crystal & case & theory & result \\
\hline
the second transition state in the aqueous cleavage of the In-N bond of In(OH)2(H2O)-NHIn(OH)2(H2O) (a cluster model of InN) by HF2⁻ & 3 further explicit waters, etchant at 1 mol/L, a path on which the metal first binds the new group; at this point: In-F forms & ωB97M-V/SMD//B3LYP-D4 & Wiberg bond index of the In–N bond to the leaving group 0.47; net atomic charge of the indium centre from intrinsic atomic orbitals 1.56 e; IAO charge on the leaving N -1.01 e; Wiberg bond order (WBO) of the forming indium–fluorine bond 0.09 \\
second transition state in the aqueous cleavage of the In-N bond of [In(OH)3-NH2]⁻ (a cluster model of InN in an alkali) by HF with H3O⁺ & 3 further explicit waters, etchant at 1 mol/L, its parts already together, a path on which the metal first binds the new group; at this point: In-N breaks & ωB97M-V/SMD//B3LYP-D4 & Wiberg bond index of the In–N bond to the leaving group 0.08; net atomic charge of the indium centre from intrinsic atomic orbitals 1.61 e; IAO charge on the leaving N -0.84 e \\
intermediate species in In–N bond rupture via H$_{3}$PO$_{4}$ attack on InCl$_{2}$(H$_{2}$O)-NH$_{2}$ (a molecular model of InN) in aqueous medium & 3 further explicit waters, etchant at 1 mol/L, a path on which the metal first binds the new group; at this point: with the bond whole and a new group other than water on the metal & ωB97M-V/SMD//B3LYP-D4 & Wiberg bond index of the In–N bond to the leaving group 0.35; net atomic charge of the indium centre from intrinsic atomic orbitals 1.32 e; IAO charge on the leaving N -0.81 e \\
intermediate in the aqueous oxidation of the In-N bond of InCl2(H2O)-NH2 (a cluster model of InN) by H2O2 & 3 further explicit waters, etchant at 1 mol/L, multistep oxidation; at this point: with the bond whole and a new group other than water on the metal & ωB97M-V/SMD//B3LYP-D4 & Wiberg bond index of the In–N bond to the leaving group 0.34; net atomic charge of the indium centre from intrinsic atomic orbitals 1.31 e; IAO charge on the leaving N -0.81 e \\
the first transition state in the aqueous cleavage of the In-N bond of In(OH)F(H2O)-NHIn(OH)2(H2O) (a cluster model of InN) by HCl & 3 further explicit waters, etchant at 1 mol/L, its parts already together, a path on which the metal first binds the new group; at this point: In-Cl forms & ωB97M-V/SMD//B3LYP-D4 & Wiberg bond index of the In–N bond to the leaving group 0.46; net atomic charge of the indium centre from intrinsic atomic orbitals 1.57 e; IAO charge on the leaving N -1.01 e; Wiberg bond order (WBO) of the forming indium–chlorine bond 0.15 \\
TS2 structure on the In–N cleavage pathway of In(OH)$_{2}$(H$_{2}$O)-NHIn(OH)$_{2}$(H$_{2}$O) (a molecular model of InN) reacting with HCl in water & 3 further explicit waters, etchant at 1 mol/L, its parts already together, a path on which the metal first binds the new group; at this point: In-N breaks & ωB97M-V/SMD//B3LYP-D4 & Wiberg bond index of the In–N bond to the leaving group 0.08; net atomic charge of the indium centre from intrinsic atomic orbitals 1.45 e; IAO charge on the leaving N -1.02 e \\
intermediate in the aqueous cleavage of the In-N bond of [In(OH)3-NH2]⁻ (a cluster model of InN in an alkali) by H2O2 (keeping its O-O bond) & 3 further explicit waters, etchant at 1 mol/L, a path on which the metal first binds the new group; at this point: with the bond whole and a new group other than water on the metal & ωB97M-V/SMD//B3LYP-D4 & Wiberg bond index of the In–N bond to the leaving group 0.33; net atomic charge of the indium centre from intrinsic atomic orbitals 1.54 e; IAO charge on the leaving N -0.81 e \\
the first transition state in the aqueous cleavage of the In-N bond of InCl2(H2O)-NH2 (a cluster model of InN) by HCl & 3 further explicit waters, etchant at 1 mol/L, its parts already together, a path on which the metal first binds the new group; at this point: In-Cl forms & ωB97M-V/SMD//B3LYP-D4 & Wiberg bond index of the In–N bond to the leaving group 0.41; net atomic charge of the indium centre from intrinsic atomic orbitals 1.29 e; IAO charge on the leaving N -0.81 e; Wiberg bond order (WBO) of the forming indium–chlorine bond 0.15 \\
intermediate in the aqueous oxidation of the In-N bond of In(OH)2(H2O)-NH2 (a cluster model of InN) by H2O2 & 3 further explicit waters, etchant at 1 mol/L, multistep oxidation; at this point: with the bond whole and a new group other than water on the metal & ωB97M-V/SMD//B3LYP-D4 & Wiberg bond index of the In–N bond to the leaving group 0.34; net atomic charge of the indium centre from intrinsic atomic orbitals 1.54 e; IAO charge on the leaving N -0.81 e \\
the intermediate in the aqueous cleavage of the In-N bond of [In(OH)3-NH2]⁻ (a cluster model of InN in an alkali) by HF & 3 further explicit waters, etchant at 1 mol/L, a path on which the metal first binds the new group; at this point: with the bond whole and a new group other than water on the metal & ωB97M-V/SMD//B3LYP-D4 & Wiberg bond index of the In–N bond to the leaving group 0.31; net atomic charge of the indium centre from intrinsic atomic orbitals 1.57 e; IAO charge on the leaving N -0.81 e; In-F Wiberg bond order (new bond) 0.35 \\